hexagonal GaN, N self-interstitial (N_i), charge 0, spin 1/2, about Cs symmetry, nucleus: Ga with 4 N at 1.92 to 1.95 Å, 4.56 Å from the atom with the most spin, mean of 2 alike; PBEsol on HSE06 geometries (remark: the isotropic part lacks core polarization); isotropic hyperfine parameter a(⁶⁹Ga) 12.6 MHz; Ga-69 dipolar hyperfine constant A_dip (A∥ = A_iso + 2A_dip) 1.38 MHz